Within GGA-PBEsol, yttrium tantalate (YTaO4) in P21 is found to have an average distance from Ta to its 7 nearest neighbors of 2.060 Å.